Calculated properties

B31 MnP by DFT (r2SCAN) -> shear modulus 115 GPa, Young's modulus 254 GPa
SrCuIn₅ (#107) by DFT (r2SCAN) -> density 6.74 g/cm³, energy above competing phases 13 meV/atom
SrNbVO₆ (#19) by DFT (r2SCAN) -> volume 12.6 Å³/atom
BiCdO₂Br (#107) by r²SCAN+rVV10 -> formation energy -1.27 eV/atom